Crystal, Symmetry, System, Theory, Remark, Result
gaseous OH, -, -, ωB97X-D3(BJ), -, electric dipole moment 1.75 D
Q³ α-cristobalite SiO2(101) surface (4.9 SiOH nm⁻²), -, "band of the bend of CH bonded to two C and Hf (mixed with the C-C stretch of CH bonded to two C and Hf; the highest in wavenumber of 5 such; 2 modes per cell) at the reacting site before the step O-Hf(C5H5)(NMe2)2* → O-HfH(C5H5)(NMe2)* + MeN=CH2 (earlier: HfCp(NMe2)3 binds at O-H and loses NMe2 as HNMe2), 1.6 nm² per periodic cell", DFT (PBEsol), "not checked against measurements; rough, from few k-points", IR intensity per cell summed over both in-plane directions 5.1 km/mol
zincblende gallium(III) arsenide, F-43m, "Cl_As, defect charge +2, concentration 1e20 cm⁻³, carrier-phonon scattering not included", HSE06 (partly with r2SCAN force constants) + T-matrix and Boltzmann transport, "the same calculation in r2SCAN missed its lab check on dopants that give free carriers; the defect's scattering is probably a little low; rough, as a distortion around the defect is nearly unstable", average rate of phonon scattering by defects at 0.5 THz 0.30 ns⁻¹; average rate of phonon scattering by defects at 1 THz 12 ns⁻¹; average rate of phonon scattering by defects at 1.5 THz 210 ns⁻¹; average rate of phonon scattering by defects at 2 THz 25 ns⁻¹; average rate of phonon scattering by defects at 3 THz 77 ns⁻¹; average rate of phonon scattering by defects at 4 THz 140 ns⁻¹
amorphous oxide of In and Zn in the atomic ratio 1:3, -, "O atom (bonded to 3 Zn; to 4 Zn without the defect; 1.72 Å from the defect) at interstitial H (charge +1; as a hydroxyl; nearest metals Zn at 2.5 Å, Zn at 2.5 Å, Zn at 2.5 Å, Zn at 2.6 Å and Zn at 2.7 Å)", LAK on r2SCAN geometries, such values missed their lab check; a learned potential made the glass, ¹⁷O quadrupolar coupling constant C_Q 3.06 MHz
Ti–F bond cleavage (TiF* → Ti* + F*) on Si-terminated C49-TiSi2(021) in the a < c < b axis setting, -, -, rev-vdW-DF2, -, "transition-state Ti–F bond length for the bond being broken 2.92 angstrom; ν_imag of the transition state (magnitude, slab frozen) 81 cm^-1; total net Bader charge of the adsorbed species in the TS geometry 0.10 e; ZPE correction to the forward barrier -0.01 eV"
gaseous IrF(CO), -, name: carbonylfluoroiridium, ωB97X-D3(BJ), -, Hirshfeld charge q(Ir) 0.39 e; Hirshfeld charge q(F) -0.35 e; CO ligand charge (Hirshfeld) -0.05 e; integrated spin density on the Ir atom (Hirshfeld partitioning) 1.98; integrated spin density on the F atom (Hirshfeld partitioning) 0.02; carbonyl ligand Hirshfeld spin population 0.00
the gas-phase reaction SiF3CH3 → CH3 + SiF3, -, -, a collision-limit estimate on r2SCAN-D4//PBE0-D3(BJ) with Lindemann falloff, not checked against measurements, "log10(k_max / s⁻¹) at 300 °C in 100 Pa N2, with k_max an upper bound on the rate constant -17.8"
C-type yttrium(III) oxide, -, "Pb_Y, substitutional site 8a, coordination number 6 with O ligands, mean bond length at the site 2.28 Å", DD-RSH-CAM, "spin-orbit coupling matters here, and is left out; a charge may not be stable; the carriers may be the host's own; the host's gap may be too wide; this method missed its lab check", charge-state transition level (−/2−) referenced to the VBM 6.39 eV; charge-state transition level (−/2−) under the CBM 0.69 eV; charge-state transition level (2−/3−) referenced to the VBM 6.55 eV; charge-state transition level (2−/3−) under the CBM 0.53 eV
the reaction SiH2* → SiH* + H* on Si-terminated NiSi2(111), -, -, RPBE//rev-vdW-DF2, not checked against measurements, reaction energy with each species adsorbed separately -0.13 eV
"P42/nmc-phase HfO2 whose cation sites are 6.25% Sc and whose O sites are 1.56% vacant, the vacancies compensating the dopant", -, "σ = 0, single SQS configuration, Hf30Sc2O63", r2SCAN+rVV10, -, mean Born effective charge on Sc atoms 3.94 e; mean Born effective charge on Hf atoms 5.26 e; mean Born effective charge on O atoms -2.63 e
"loss of one H atom from adsorbed CH3N(CH3)CH2CH2NCH3 to the Ni/Si-terminated NiSi(111) surface, leaving CH3N(CH3)CH2CH2NCH2* and H*", -, -, optB88-vdW//rev-vdW-DF2, the same calculation in rev-vdW-DF2 missed its lab check, activation energy from the adsorbed reactant 0.89 eV
a-HfO2/a-SiO2 stack, -, Si atom (bonded to 1 H at 1.46 Å and 3 O at 1.61 to 1.65 Å; bonded to the added H; 1.8 Å into the amorphous SiO2 from the interface) at interstitial H (charge -1; 3.0 Å into the amorphous SiO2 from the interface) in a stack, r2SCAN ΔSCF on HSE06 geometries, atoms' shifts narrowly missed their lab check; one small model of the interface; includes a wider rearrangement of the stack; the frozen core made Si's shifts 12% too large in test molecules, ΔBE(Si 2p) vs. the interior mean of defect-free amorphous SiO2 -1.25 eV
amorphous InGaZnO4 of low density (5.53 g/cm³), -, "O atom (bonded to 2 In and 1 Ga; to 3 In and 1 Zn without the defect; 2.13 Å from the defect) at an O vacancy (charge +2; the missing O was bonded to 3 In and 1 Ga; nearest metals In at 1.7 Å, Ga at 2.5 Å, In at 2.5 Å, In at 2.6 Å and Zn at 3.0 Å)", LAK on r2SCAN geometries, such values missed their lab check; a learned potential made the glass; includes a lasting rearrangement of the glass, ¹⁷O quadrupolar coupling constant C_Q 2.12 MHz
aqueous half-reaction [MoCl(OH)3(H2O)2] + e⁻ ⇌ [MoCl(OH)3(H2O)2]⁻, -, -, ωB97M-V/SMD//B3LYP-D4 with 12 explicit outer waters, the method's mean absolute error on like measurements is 0.19 V, standard reduction potential vs. SHE -0.41 V
"Al0.67Sc0.33N (wurtzite), La content 8.33% of cation sites", -, "(0001) film, -3% biaxial strain, Al28Sc16La4N48 SQS cell, homogeneous polarization switching via the h-BN-like structure", r2SCAN+rVV10, -, "average anion displacement during polarization switching, measured against the cations 1.248 angstrom; average dynamical charge per anion along the switching path -2.90 e"
cubic platinum, Fm-3m, Mn_Pt at the (111) intrinsic stacking fault, RPBE on r2SCAN geometries, not checked against measurements, segregation energy at the site closest to the fault plane (negative = bound) 0.003 eV; segregation energy at the lowest-energy site near the fault (negative = bound) -0.042 eV
pristine anatase TiO2(101), -, "ordered monolayer of the sulfonic acid C8H18O3S (R-SO3H → RSO3* + H*, R = octyl, H* on a surface anion), 5.17 molecules per square nanometre, with 2 in the computational cell", r2SCAN+rVV10 on rev-vdW-DF2 geometries, this kind of calculation missed its lab check; such changes were mostly too negative, "vacuum level shift ΔE_vac on coating, excluding band bending -0.81 eV"
monoclinic hafnium zirconate, Pc, "silver hopping between interstitial positions, an ordered alloy, path: the lowest for long-range travel along one line, charge +2", DFT (PBEsol), a rival form or path lies close; the supercell may bias an open shell's anisotropy; not checked against measurements, slope of migration energy vs. tensile biaxial strain in the (001) plane -89 meV/%; strain coefficient of the migration energy under uniaxial tension along [100] -73 meV/%
beta-Ga2O3, C2/m, "Mn on Ga's site, in its lowest form at each charge", DFT (r2SCAN), not checked against measurements, relaxation volume ΔV_rel of the 0 charge state 1.3 Å^3
aluminum–zinc neutral-atom pair in isolation, -, "zero of energy at infinitely separated atoms, lowest electronic state obtained", scalar-relativistic LDA, not checked against measurements, interaction potential at an internuclear distance of 0.2 Å 7436.0 eV; interaction potential at an internuclear distance of 0.25 Å 4704.6 eV; interaction potential at an internuclear distance of 0.3 Å 3072.7 eV; interaction potential at an internuclear distance of 0.35 Å 2080.6 eV; interaction potential at an internuclear distance of 0.4 Å 1449.6 eV; interaction potential at an internuclear distance of 0.45 Å 1038.2 eV
h-boron nitride, P63/mmc, K_i, DD-RSH-CAM, -, K–N nearest-neighbour bond length for charge +1 2.56 angstrom; K–B nearest-neighbour bond length for charge 0 2.40 angstrom
bare Cu(111), -, "reaction RuO4 → RuO3* + O* at a full inhibitor layer of butanethiol (bound by BuSH → C4H9S* + ½ H2; 6.1 per nm²), 1.48 nm² cell, gas at 10 Pa", transition-state theory on r2SCAN+rVV10, "not checked against measurements; from a constrained structure, not a true saddle; includes a rearrangement of the surface; the inhibitors move aside, over an unknown barrier; the top may be a constrained point on the way into the layer; with estimated vibrations", log10 of the rate constant of the reverse reaction in s⁻¹ at 250 °C -8.8; log10 of the reactive sticking probability at 250 °C -6.3
the reaction NH2NH* → NH2* + NH* on Mo(111), -, -, harmonic transition-state theory on rev-vdW-DF2, this method missed its lab check on barriers, log10(k_f/s⁻¹) at 200 °C 10.4; log10(k_f/s⁻¹) at 300 °C 10.9; log10(k_f/s⁻¹) at 400 °C 11.3; log10 of the reverse reaction rate per site in s⁻¹ at unit coverages and 300 °C -7.6
monoclinic hafnium dioxide, -, "Ta_i, spin state with total moment 1 μB for defect charge +2 and 0 μB for defect charge +1", DFT (r2SCAN), such values missed their lab check, emission FWHM at 0 K for electron capture in charge state +2 0.42 eV